First-principles data

SnGe (C2/m, #12), under biaxial strain of +4.5% in the (010) plane, other dimensions fixed
functional: rSCAN
density of electronic states g(E) within roughly 0.2 eV on either side of the Fermi level: 0.451 states/eV per atom

TiP (titanium phosphide) (Fm-3m, #225), C2/m before relaxation
functional: r²SCAN
remark: doubtful: it includes the strain energy of another functional's geometry
energy per atom referenced to the P63/mmc structure: -43.96 meV/atom

Zr2Ti2Si3Ge (Pm)
functional: DFT-LDA
theoretical VBM–CBM gap: 0.0 eV

Pb2SnNbO6 (P4/mmm)
functional: MACE-MPA-0 (machine-learned potential)
remark: without LO-TO splitting
top zone-centre optical mode: 586 cm^-1